Computed values

In2Al (P2_1/c) by r2SCAN meta-GGA -> magnetic moment 0.0 μB per atom
silver orthovanadate (P-43n) by r2SCAN meta-GGA -> magnetic moment 0.0 μB per atom
SrNbSe3 (Pnma) by r²SCAN+rVV10 -> largest atomic moment 0.49 μB, magnetisation 0.00 T, size of the spin polarisation at Fermi level 0.00 %, lead of parallel spins over the best other order -9 meV per magnetic atom
Pd10In7 (Cm) by r2SCAN meta-GGA -> shear modulus 29 GPa, Young's modulus 81 GPa
ZrTi3Cr2Mn6 (P3m1) by r2SCAN meta-GGA -> largest atomic moment 2.75 μB, magnetisation 0.46 T, size of the spin polarisation at Fermi level 3 %
Ta2NbC3 (Immm) by isotropic Eliashberg theory in r²SCAN -> superconducting temperature by isotropic Eliashberg theory in r2SCAN 10.9 K
Sc2GaTiO5 (Cm) by r²SCAN+U -> density 3.86 g/cm³, states at Fermi level 0.042 per eV per atom
Cu5O4 (P-1) by HSE06 hybrid DFT -> volume 11 Å³ per atom
K2TaNb3O11 (P1) by r2SCAN meta-GGA -> density 5.54 g/cm³, energy above competing phases 30 meV/atom
NaAg2Cu2Fe5Se10 (I-4) by r²SCAN+U -> shear modulus 13 GPa, Young's modulus 37 GPa
Cs6MgSc4TiS12 (P2/m), (131) surface by r2SCAN meta-GGA -> surface energy 0.2 J/m²
Y2CuC (C2/m), no spin by r2SCAN meta-GGA -> calculated band gap 0.0 eV
CsFe3Ti3F22 (P1) by r²SCAN+U -> formation energy -3.2 eV per atom
ZnSc2CrO6 (C2/c) by r²SCAN+U -> formation energy -2.8 eV per atom
Mn2Al13 (P-1) by r2SCAN meta-GGA -> formation energy -0.1 eV per atom
Gd2UO6 (Immm) by r2SCAN meta-GGA -> bulk modulus 191 GPa
CoTiW2S6 (P63/mcm) by r²SCAN+rVV10 -> density 6.80 g/cm³, energy above competing phases 54 meV/atom, cohesive energy 5.49 eV/atom, states at Fermi level 0.17 per eV per atom
carbon dioxide (Ima2) by optB86b-vdW -> density 1.92 g/cm³, energy above competing phases 271 meV/atom; vs experiment: CO2 (cubic, Pa-3): density 1.56 g/cm³ (194 K)
ReFeSi (Ama2) by r2SCAN meta-GGA -> calculated band gap 0.0 eV
Nb4V3Mn11 (P4/mmm) by DFT (PBEsol) (remark: the magnetic order is undecided) -> largest atomic moment 1.37 μB, magnetisation 0.03 T, size of the spin polarisation at Fermi level 4 %, lead of parallel spins over the best other order -2 meV per magnetic atom
SrFe2O5 (R-3m) by r²SCAN+U -> density 5.31 g/cm³
SrMnBi2 (I4/mmm) by r2SCAN meta-GGA -> density 7.60 g/cm³, energy above competing phases 5 meV/atom, cohesive energy 2.98 eV/atom, states at Fermi level 0.20 per eV per atom
NiMn2S4 (Fd-3m) by r2SCAN meta-GGA -> bulk modulus 77 GPa
NiBi3 (Pnma) by r²SCAN+rVV10 -> density 10.90 g/cm³, cohesive energy 3.13 eV/atom, states at Fermi level 0.46 per eV per atom; vs experiment: density 10.9 g/cm³ (single crystal, X-ray density, X-ray diffraction)